Calculated properties

| compound | case | functional | remark | result |
|---|---|---|---|---|
| gas-phase formation of CrO2(OOH)Cl and HCl from CrO2Cl2 and H2O2 by protonolysis | - | PBE0-D3(BJ)//ωB97X-D3(BJ) | the same calculation in ωB97M-V missed its lab check on activation energies | 298 K activation enthalpy for the singlet channel measured from the separated-reactant asymptote 66.5 kJ mol⁻¹ |
| gas-phase formation of Mo(CH3CH2O)Cl4 and HCl from MoCl5 and CH3CH2OH by protonolysis | - | PW6B95-D3(BJ)//ωB97X-D3(BJ) | the same calculation in ωB97M-V missed its lab check on activation energies | enthalpy of activation at 298 K (doublet pathway, from separated reactants) -3.8 kJ mol⁻¹ |
| gas-phase protolysis Si(CH3)3(N(CH3)2) + CH3CH2OH → Si(CH3)2(N(CH3)2)(OCH2CH3) + CH4 | - | PBE0-D3(BJ)//ωB97X-D3(BJ) | the same calculation in ωB97M-V missed its lab check on activation energies | 298 K activation enthalpy for the singlet channel measured from the separated-reactant asymptote 169.2 kJ mol⁻¹ |
| the gas-phase ligand exchange SiH3OCH3 + AlH3 → SiH4 + AlH2(CH3O) | - | CCSD(T)//ωB97X-D3(BJ) | not checked against measurements | 298 K activation enthalpy for the singlet channel measured from the separated-reactant asymptote -44.7 kJ mol⁻¹ |
| Pt(CH2CHCH2)2 + H2O → PtH(CH2CHCH2)2(OH) (gas phase, oxidative addition) | - | r2SCAN-D4//ωB97X-D3(BJ) | the same calculation in ωB97M-V missed its lab check on activation energies; part of the path wasn't followed, so the barrier may be higher | 298 K activation enthalpy for the singlet channel measured from the separated-reactant asymptote 164.8 kJ mol⁻¹ |
| protonolysis reaction In(CH3)3 + HN(CH3)2 → In(N(CH3)2)(CH3)2 + CH4 in the gas phase | - | CCSD(T)//ωB97X-D3(BJ) | the same calculation in ωB97M-V missed its lab check on activation energies; its basis overbinds saddles with such heavy atoms, so the barrier is probably too low | 298 K activation enthalpy for the singlet channel measured from the separated-reactant asymptote 49.1 kJ mol⁻¹ |
| vapor-phase protonolysis (η⁵-C5H5)Ta(CO)4 + HCOOH → Ta(HCOO)(CO)4 + CpH | - | PW6B95-D3(BJ)//ωB97X-D3(BJ) | the same calculation in ωB97M-V missed its lab check on activation energies | 298 K activation enthalpy for the singlet channel measured from the separated-reactant asymptote 149.7 kJ mol⁻¹ |
| the gas-phase protolysis RuCl4 + (CH3)3CNH2 → Ru((CH3)3CNH)Cl3 + HCl | - | PBE0-D3(BJ)//ωB97X-D3(BJ) | the same calculation in ωB97M-V missed its lab check on activation energies; a ground state's spin is unsure | 298 K activation enthalpy for the singlet channel measured from the separated-reactant asymptote 19.9 kJ mol⁻¹ |
| protonolysis reaction ZrF4 + HN(CH3)2 → Zr(N(CH3)2)F3 + HF in the gas phase | - | ωB97M-V//ωB97X-D3(BJ) | this method missed its lab check on activation energies; the saddle lies below the separated products | 298 K activation enthalpy for the singlet channel measured from the separated-reactant asymptote 75.4 kJ mol⁻¹ |
| gas-phase protolysis MoH2(EtCp)2 + HI → MoH(EtCp)2I + H2 | - | ωB97M-V//ωB97X-D3(BJ) | this method missed its lab check on activation energies | 298 K activation enthalpy for the singlet channel measured from the separated-reactant asymptote 70.5 kJ mol⁻¹ |
| bimolecular gas-phase abstraction step OH + Ti(CH3)Cl3 → H2O + Ti(CH2)Cl3 | - | r2SCAN-D4//ωB97X-D3(BJ) | the same calculation in ωB97M-V missed its lab check on activation energies | enthalpy of activation at 298 K (doublet pathway, from separated reactants) -22.8 kJ mol⁻¹ |
| gas-phase abstraction Rh(EtCp)(CO)2 + NH2 → Rh(cyclo[C(CHCH3)CHCHCHCH])(CO)2 + NH3 | - | r2SCAN-D4//ωB97X-D3(BJ) | the same calculation in ωB97M-V missed its lab check on activation energies | enthalpy of activation at 298 K (doublet pathway, from separated reactants) -4.3 kJ mol⁻¹ |
| protonolysis reaction TiBr4 + CH3C(O)OH → Ti(CH3C(O)O)Br3 + HBr in the gas phase | - | PBE0-D3(BJ)//ωB97X-D3(BJ) | the same calculation in ωB97M-V missed its lab check on activation energies; the saddle lies below the separated products | 298 K activation enthalpy for the singlet channel measured from the separated-reactant asymptote 8.9 kJ mol⁻¹ |
| gas-phase formation of BH3 and HBr from BH2Br and H2 by protonolysis | - | CCSD(T)//ωB97X-D3(BJ) | the same calculation in ωB97M-V missed its lab check on activation energies; its basis overbinds saddles with such heavy atoms, so the barrier is probably too low | 298 K activation enthalpy for the singlet channel measured from the separated-reactant asymptote 98.2 kJ mol⁻¹ |
| gas-phase formation of SiCl2(OH)2 and H2 from SiHCl2OH and H2O by protonolysis | - | CCSD(T)//ωB97X-D3(BJ) | the same calculation in ωB97M-V missed its lab check on activation energies | 298 K activation enthalpy for the singlet channel measured from the separated-reactant asymptote 139.5 kJ mol⁻¹ |
| gas-phase ligand-exchange reaction SiHCl(CH2CH3)2 + Zn(C2H5)2 → SiH(CH2CH3)3 + Zn(C2H5)Cl | - | r2SCAN-D4//ωB97X-D3(BJ) | not checked against measurements | 298 K activation enthalpy for the singlet channel measured from the separated-reactant asymptote 90.2 kJ mol⁻¹ |
| the gas-phase protolysis Ti(CH3CH(CH3)O)4 + HI → Ti(CH3CH(CH3)O)3I + CH3CH(CH3)OH | - | PW6B95-D3(BJ)//ωB97X-D3(BJ) | the same calculation in ωB97M-V missed its lab check on activation energies; the saddle lies below the separated products | 298 K activation enthalpy for the singlet channel measured from the separated-reactant asymptote -28.9 kJ mol⁻¹ |
| the gas-phase silylation MoBr4 + SiH2Cl2 → Mo(SiHCl2)Br3 + HBr | - | PW6B95-D3(BJ)//ωB97X-D3(BJ) (ωB97X-V for some structures) | not checked against measurements | ΔH‡ (298 K, triplet path, vs. separated reactants) 122.4 kJ mol⁻¹ |
| the gas-phase protolysis WH2Cp2 + (CH3)2NNH2 → WH(CH3N(CH3)NH)Cp2 + H2 | - | r2SCAN-D4//ωB97X-D3(BJ) | the same calculation in ωB97M-V missed its lab check on activation energies | 298 K activation enthalpy for the singlet channel measured from the separated-reactant asymptote 251.3 kJ mol⁻¹ |
| gas-phase silylation YCp3 + SiH4 → Y(SiH3)Cp2 + CpH | - | ωB97M-V//ωB97X-D3(BJ) | not checked against measurements; the saddle lies below the separated products | 298 K activation enthalpy for the singlet channel measured from the separated-reactant asymptote 131.7 kJ mol⁻¹ |
| gas-phase reaction Hf(CH3O)(MeCp)2(CH3) + cyclo[OSiH2OSiH2OSiH2] → Hf(OSiH2OSiH2OSiH2OCH3)(MeCp)2(CH3) | second reactant: a molecular model of a siloxane ring of three Si; surface modeled: silica | PW6B95-D3(BJ)//ωB97X-D3(BJ) | not checked against measurements | 298 K activation enthalpy for the singlet channel measured from the separated-reactant asymptote -12.3 kJ mol⁻¹ |
| gas-phase abstraction Rh(EtCp)(CO)2 + OH → Rh(cyclo[C(CHCH3)CHCHCHCH])(CO)2 + H2O | - | PW6B95-D3(BJ)//ωB97X-D3(BJ) | the same calculation in ωB97M-V missed its lab check on activation energies | enthalpy of activation at 298 K (doublet pathway, from separated reactants) -34.6 kJ mol⁻¹ |
| gas-phase ligand-exchange reaction SiBr4 + AlI3 → SiBr3I + AlBrI2 | - | PBE0-D3(BJ)//ωB97X-D3(BJ) | not checked against measurements | 298 K activation enthalpy for the singlet channel measured from the separated-reactant asymptote 53.8 kJ mol⁻¹ |
| RhCl(CO) + HF → RhHClF(CO) (gas phase, oxidative addition) | - | r2SCAN-D4//ωB97X-D3(BJ) | the same calculation in ωB97M-V missed its lab check on activation energies | 298 K activation enthalpy for the singlet channel measured from the separated-reactant asymptote 2.3 kJ mol⁻¹ |